DFT results

1. rhombohedral ordered CaSe₀.₅S₀.₅ (space group R-3m, No. 166), hole-type charge carriers: r2SCAN+SOC peak relaxation-time-normalized power factor at 300 K with S at least 100 μV K⁻¹ in absolute value 5.2 ×10¹⁰ W/(m K² s)
2. Sr3BiAs (space group Pmmn): HSE06+SOC 600 K conductivity-to-relaxation-time ratio (undoped) 0.00056 ×10¹⁸ per Ω m s, 900 K conductivity-to-relaxation-time ratio (undoped) 0.020 ×10¹⁸ per Ω m s
3. tetragonal Cu₃PS₄ (space group I-42m, No. 121): r2SCAN powder SHG coefficient 19.2 pm/V, max. d_SHG (all polarizations parallel) 26.2 pm/V, Miller's delta 0.036 pm/V
4. orthorhombic Mo₂ZrO₈ (space group Pmn2₁, No. 31): r2SCAN maximum phonon frequency 1020 cm^-1, frequency of the uppermost LO branch as q → 0 1017 cm^-1, average phonon frequency ⟨ω⟩ 381 cm^-1, Debye temperature from the first moment of the phonon density of states 731 K, largest phonon DOS gap 305 cm^-1, ZPE 70.8 meV per atom
5. YPSe2S2 (space group P-1), electrons: r2SCAN+SOC S (300 K, doping 1e+18 cm⁻³) -556 uV/K, S (300 K, doping 1e+19 cm⁻³) -359 uV/K, S (300 K, doping 1e+20 cm⁻³) -174 uV/K, S (300 K, doping 1e+21 cm⁻³) -47 uV/K
6. orthorhombic LiRb₂PO₄ (space group Cmc2₁, No. 36): r2SCAN position of the strongest Raman peak 925 cm^-1, strongest Raman peak area as % of total spectral area 46, scattering efficiency per unit path length and solid angle of the strongest Raman peak 33 ×10⁻⁹ per cm per sr, Raman efficiency (total) 73 ×10⁻⁹ per cm per sr, mean ε_∞ 2.44
7. Na3LiWO5 (space group P-1): r2SCAN rms vibrational amplitude of W in the a direction at 298 K 0.073 Å, u_rms(W) along b at 298 K 0.064 Å, 298 K rms displacement ⟨u_c²⟩^(1/2) of tungsten atoms 0.077 Å, rms vibrational amplitude of O in the a direction at 298 K 0.083 Å, u_rms(O) along b at 298 K 0.081 Å, 298 K rms displacement ⟨u_c²⟩^(1/2) of oxygen atoms 0.090 Å
8. orthorhombic AlScSr₂O₅ (space group Ima2, No. 46), at 300 K: r2SCAN grain-interior phonon thermal conductivity parallel to a at 100 nm grain size 1.8 W m⁻¹ K⁻¹, intragrain lattice thermal conductivity along b for a grain size of 100 nm 2.2 W m⁻¹ K⁻¹, grain-interior phonon thermal conductivity parallel to c at 100 nm grain size 3.1 W m⁻¹ K⁻¹
9. orthorhombic Au₂CaGeSe₄ (space group I222, No. 23): HSE06+SOC undoped a-axis Seebeck coefficient at 900 K -587 uV/K, thermoelectric power of the undoped crystal parallel to the b axis at 900 K -118 uV/K, thermopower S (undoped, c direction, 900 K) 171 uV/K
10. orthorhombic ScY₃O₆ (space group Cmc2₁, No. 36): r2SCAN pressure dependence ∂ν_i/∂P of the highest-frequency vibration 3.8 cm-1/GPa, mode Grüneisen parameter of the highest-frequency phonon 0.85, min. Grüneisen γ (modes ≥ 50 cm-1) -0.2, K_0 147 GPa
11. In2TiO5 (space group Pnma), electrons: HSE06+SOC S (900 K, doping 1e+18 cm⁻³) -492 uV/K, S (900 K, doping 1e+19 cm⁻³) -297 uV/K, S (900 K, doping 1e+20 cm⁻³) -124 uV/K
12. trigonal Rb₃Sb₂Br₉ (space group P-3m1, No. 164), hole-type charge carriers: r2SCAN+SOC peak τ-scaled power factor σS²/τ at 300 K 7.0 ×10¹⁰ W/(m K² s), peak τ-scaled power factor σS²/τ at 600 K 14 ×10¹⁰ W/(m K² s), peak τ-scaled power factor σS²/τ at 900 K 19 ×10¹⁰ W/(m K² s)